Calculations on LiCa<sub>3</sub>MgB<sub>3</sub>N<sub>6</sub> (R-3m) with rev-vdW-DF2 (remark: doubtful: it includes the strain energy of another functional's geometry) yield an enthalpy of mixing ΔH<sub>mix</sub> from the Im-3m end members LiCa<sub>4</sub>B<sub>3</sub>N<sub>6</sub> and LiMg<sub>4</sub>B<sub>3</sub>N<sub>6</sub> of -6.454 meV/atom.